DFT results

[r²SCAN+rVV10 with HSE06 band edges] R3̄m PtCoO₂ (0001)/P6₃/mmc K₃P (0001) interface (remark: this method failed a lab check: a barrier's change between two metals on one substrate): φ_Bn = -0.311 eV, φ_Bp = 1.18 eV